At the DFT-r2SCAN level, rhombohedral Li2BaIn2Sn2 in R-3m shows a mean atoms-in-molecules (AIM) basin volume for Li of 4.1 Å3, a mean atoms-in-molecules (AIM) basin volume for Ba of 30.6 Å3, a mean atoms-in-molecules (AIM) basin volume for In of 32.8 Å3 and a mean atoms-in-molecules (AIM) basin volume for Sn of 41.6 Å3.
At the r2SCAN+U+rVV10 level, triclinic K3Fe2Br8 in P-1 shows a Fe 3d contribution to N(E_F) in states per eV per Fe atom of 3.18 and a Br 4p contribution to N(E_F) in states per eV per Br atom of 0.24.
At the DFT-r2SCAN level, B2 CaCd in Pm-3m shows an abs. cross section per particle volume (small sphere in water, 400–700 nm) of 34 μm²/μm³ and an abs. cross section per particle volume (small sphere in water, 700–1350 nm) of 8.2 μm²/μm³.
According to DFT-r2SCAN, orthorhombic Pr3CoGe2 in Pnma has a formation energy of -0.68 eV atom⁻¹.
At the DFT-r2SCAN level, orthorhombic LaAm3N4 in Cmmm shows a computed band gap with SOC of 0.00 eV.
At the r2SCAN shifted to the HSE06 gap level, monoclinic YBiO3 in C2/c shows an index of refraction for b-polarized light (589 nm) of 2.12, a refractive index at 589 nm at 11° to the c axis of 2.17 and an index of refraction at 29° to the a-axis for a wavelength of 589 nm of 2.18.
At the r2SCAN+rVV10 level, monoclinic ScUSe4 in P2/m shows an average electron effective mass of 4.70 m_0.
According to DFT-r2SCAN, ScPt2Zn2Ga2 in R-3m has a bare intraband plasma frequency ħω_p of 5.52 eV, a lowest of the three principal unscreened plasma energies of 3.46 eV, an energy of the lowest plasmon mode of 14.22 eV, a localised surface plasmon Q factor (−ε_1/ε_2) for 633 nm light of 0.03, a solar absorptance of an opaque sample of 38 % and a visible transmittance T_vis at a film thickness of 10 nm of 26 %.